DFT results

Crystal	Symmetry	Case	Functional	Result
TiPt2Zn	Fm-3m, No. 225	(331) facet	DFT (r2SCAN)	work function 4.74 eV
Sr3Ta2O8	I4_1/a, No. 88	(101) facet	DFT (r2SCAN)	surface energy 0.72 J/m2
Ti4Ta2O13	C2/c, No. 15	-	r2SCANh, of the electrons alone, at long wavelengths	refractive index 2.387; birefringence 0.109
germanium(II) telluride (GeTe)	Pnma, No. 62	-	DFT (r2SCAN)	magnetic moment 0.00 μB/atom
Ba3MgTe2S3	P63/m	(31-40) surface	r2SCAN+rVV10	surface energy 0.46 J/m2
TaNb2Mo3	P-3m1, No. 164	spin-orbit: if heavy	Ziman's formula (on r2SCAN's electron-phonon coupling, with PBEsol's spin-orbit correction)	rise of the phonon-limited resistivity with temperature at 300 K in r2SCAN, with any correction for spin-orbit coupling 0.376 % per K
Bi2Se2Cl7	P4/n, No. 85	-	r2SCAN+D4	volume 26.5 Å³/atom
TlBiSe2	P4/mmm	-	r2SCAN+rVV10	density 8.55 g/cm³; energy above competing phases 165 meV/atom; cohesive energy 2.92 eV/atom; states at Fermi level 0.22 per eV per atom
P4S6	P21/c	(11-1) surface	r2SCAN+rVV10	surface energy 0.15 J/m2
Zn2SnON2	I-4m2, No. 119	-	an optimally tuned hybrid (PBE-based)	tuned share of exact exchange at short range 18.7 %; spread of the Wannier function that it's tuned on 1.49 Å²
NaV2Co2Sb3	P3m1, No. 156	-	DFT (r2SCAN)	largest atomic moment 0.53 μB; magnetisation 0.00 T; lead of parallel spins over the best other order -5 meV per magnetic atom
AlNbO3	P-6m2, No. 187	(0001) facet	DFT (r2SCAN)	ionization potential 4.69 eV